- C1 Ge4 La4 N1 Sc4 [Cmmm], uniaxial strain ∥ [100]: +1.6%: DFT (PBEsol) D(E) averaged from about 0.4 eV below to about 0.4 eV above E_F 0.501 states/eV per atom, energy difference ΔE with respect to the unstrained lattice 3.001 meV atom⁻¹, σ (uniaxial, tension positive) 2.846 GPa
- Mn2 Pd3 Pt3 [P1]: DFT (PBEsol) D(E) averaged from about 0.4 eV below to about 0.4 eV above E_F 0.906 states/eV per atom, maximum atom-resolved spin moment 3.475 Bohr magnetons
- K1 O6 Pb1 Zr2 [C2/c]: DFT (PBEsol) D(E) averaged from about 0.4 eV below to about 0.4 eV above E_F 0.219 states/eV per atom
- Co1 Ir1 Ti2 [R-3m]: OFR2 D(E) averaged from about 0.4 eV below to about 0.4 eV above E_F 0.617 states/eV per atom, maximum atom-resolved spin moment 1.336 Bohr magnetons
- Ge3 Hf5 [P6_3/mcm], pressurized to 16 GPa: MVS D(E) averaged from about 0.4 eV below to about 0.4 eV above E_F 0.391 states/eV per atom
- Ni5Cu7 [P3m1], -1.2% biaxial strain in the (0001) plane: vdW-DF2 D(E) averaged from about 0.4 eV below to about 0.4 eV above E_F 0.927 states/eV per atom, spin polarisation near the Fermi level -25.29 %, maximum atom-resolved spin moment 0.369 Bohr magnetons
- Ca1 In5 O8 [F-43m], pressurized to 15 GPa: DFT (r2SCAN) D(E) averaged from about 0.4 eV below to about 0.4 eV above E_F 0.081 states/eV per atom
- Te8 W5 [C2/m], in the unit cell of Cr5Te8: DFT (PBEsol) D(E) averaged from about 0.4 eV below to about 0.4 eV above E_F 0.624 states/eV per atom
- Ru2ZnGa [I4/mmm]: hybrid DFT (HSE06) D(E) averaged from about 0.4 eV below to about 0.4 eV above E_F 0.699 states/eV per atom
- Ga1 Pd6 Zr1 [Cmmm], P4/mmm-type ordering: hybrid DFT (HSE06) D(E) averaged from about 0.4 eV below to about 0.4 eV above E_F 0.210 states/eV per atom
- Ta1 W2 [P6_3/mmc]: DFT (PBEsol) D(E) averaged from about 0.4 eV below to about 0.4 eV above E_F 0.841 states/eV per atom
- Ag2 O4 Sc1 [I4_1/a]: LAK (remark: doubtful: the average over energy may be far from the value at the Fermi level itself, and can even change the other way) D(E) averaged from about 0.4 eV below to about 0.4 eV above E_F 0.507 states/eV per atom